Formula  Symmetry  System  Functional  Surface energy [J/m2]
(0 0 1)-oriented NiRuS₄ surface  P2₁/c  -  r2SCAN  0.87
(1 1 0)-oriented RhPt₃ surface  I4/mmm  -  r2SCAN  2.10
(1 1 1)-oriented ZrPdAs surface  Pmmn  -  r2SCAN  1.40
(1 1 2)-oriented Ba₂IrO₃ surface  Immm  -  r2SCAN  0.75
Sb3AsS6  Pmc21  (012) surface  r2SCAN+rVV10  0.29
(0 0 1)-oriented In₂AsP surface  P4̄m2  -  r2SCAN  0.85
(2 1 1̄)-oriented La₂PdCu₅ surface  P2₁/m  -  r2SCAN  1.10
(1 0 5)-oriented La₅N₄F surface  Immm  -  r2SCAN  0.77